DFT results

[PW6B95-D3(BJ)//ωB97X-D3(BJ)] gas-phase complex formed between TaBr5 and HN(CH3)2 before protolysis releases HBr and leaves Ta(N(CH3)2)Br4, calculated as a singlet (remark: not checked against measurements): enthalpy at 298 K relative to the separated reactants = -121.9 kJ/mol